{"compound": "intermetallic La2YCoSn", "space_group": "P4/mmm", "method": "r²SCAN", "wavelength at the reflectance minimum [nm]": 450, "R at the reflectance dip [%]": 46}